{"compound": "Sc₃K₃Se₂STe₃", "space_group": "Cm", "method": "r2SCAN+D3(BJ)-ATM", "remark": "doubtful: it includes the strain energy of another functional's geometry", "E_mix (ref. KScSeTe and KScSTe, both R3m) [meV/atom]": 0.785}